| Compound | Space group | System | Theory | Remark | Result |
|---|---|---|---|---|---|
| tetragonal Ni2SrP2 | I4/mmm | r2SCAN-optimized geometry | HSE06 | - | areal ballistic conductance for transport normal to the (001) plane 0.381 ×10¹⁵ S/m²; areal ballistic conductance for transport normal to the (100) plane 0.800 ×10¹⁵ S/m²; areal ballistic conductance for transport normal to the (110) plane 0.772 ×10¹⁵ S/m²; areal ballistic conductance for transport normal to the (101) plane 0.772 ×10¹⁵ S/m²; areal ballistic conductance for transport normal to the (111) plane 0.758 ×10¹⁵ S/m² |
| complexation reaction [In(H2O)6]³⁺ + C2H8N2 = [In(C2H8N2)(H2O)4]³⁺ + 2 H2O in water | - | ligand, in any protonation state: ethylenediamine | ωB97M-V/SMD//B3LYP-D4 with 12 explicit outer waters | this method missed its lab check; the method's mean absolute error on like measurements is 1.8 log units; a structure keeps a stray imaginary mode | log10 of the complex formation constant at 25 °C 12.8; ΔG°_rxn(25 °C) -73.0 kJ mol⁻¹ |